formula & space group & system & functional & remark & result \\
\hline
Ni₅Pt₂IrSi₈ & Pm & ε_biax = -1.2% in the (001) plane & LDA & - & DOS near E_F (about ±0.4 eV) 0.260 states/eV per atom \\
VSi₅C₆ & P3m1 & ferromagnetically ordered & LDA & - & DOS near E_F (about ±0.4 eV) 0.185 states/eV per atom; largest atomic spin magnetic moment 0.001 μ_B \\
WReS2Se2 & P-3m1 & - & LDA & - & DOS near E_F (about ±0.4 eV) 0.414 states/eV per atom \\
Nb₃WSe₇Te & P3m1 & - & PBE+D3(BJ) & doubtful & DOS near E_F (about ±0.4 eV) 0.596 states/eV per atom \\
CrMoW₂C₄ & Pmm2 & Pmm2 chemical order, 22% hetero-pairs & WC & - & DOS near E_F (about ±0.4 eV) 0.234 states/eV per atom; relative energy vs. the Pmm2 ordering with 44% heteroatomic pairs 1.331 meV per atom \\
Mo₂WN₃ & P6₃/mmc & - & PBEsol & - & DOS near E_F (about ±0.4 eV) 0.453 states/eV per atom; energy relative to the P-3m1 ordering -0.275 meV per atom \\
Bi₃Sn₂Pd₃Au₇ & P3m1 & at the lattice parameters of Au₇In₃Sn₂Bi₃ & PBE & - & DOS near E_F (about ±0.4 eV) 0.414 states/eV per atom \\
ReMo₂WS₈ & Imm2 & (010) biaxial strain, ε_∥ = +2.4%, ε_⊥ = 0 & rev-vdW-DF2 & doubtful & DOS near E_F (about ±0.4 eV) 0.259 states/eV per atom \\
WMo2VS8 & Pmm2 & +1.5% biaxial strain in the (001) plane & LDA & - & DOS near E_F (about ±0.4 eV) 0.245 states/eV per atom \\
SnSi₂CGe₂ & P3m1 & -3% uniaxial deformation along [0001] & r2SCAN & doubtful & DOS near E_F (about ±0.4 eV) 0.081 states/eV per atom \\
Cr3PO7 & R3m & - & PBEsol & - & DOS near E_F (about ±0.4 eV) 0.289 states/eV per atom; electron spin polarization in an energy window around E_F 96.91 %; largest atomic spin magnetic moment 2.311 μ_B \\
Mo₃WSi₈ & C2/m & (001) biaxial strain, ε_∥ = +1.6%, ε_⊥ = 0 & PBEsol & - & DOS near E_F (about ±0.4 eV) 0.139 states/eV per atom; strain energy per atom 11.46 meV per atom; average of the two in-plane principal stresses (tension taken as positive) 8.455 GPa \\
Pb₆O & P-31c & - & PBE & - & DOS near E_F (about ±0.4 eV) 0.471 states/eV per atom \\
Al₂Pt₉Ge & P-3m1 & at the lattice parameters of Ni₉Al₂Ge & vdW-DF2 & - & DOS near E_F (about ±0.4 eV) 0.295 states/eV per atom \\
TiWO₄ & Pmmm & ε_biax = +3% in the (100) plane & PBEsol & - & DOS near E_F (about ±0.4 eV) 0.413 states/eV per atom; strain energy per atom 24.10 meV per atom; average of the two in-plane principal stresses (tension taken as positive) 12.03 GPa \\
Ga₁₆Ni₇Ti₆ & Fm-3m & - & LAK & - & DOS near E_F (about ±0.4 eV) 0.370 states/eV per atom \\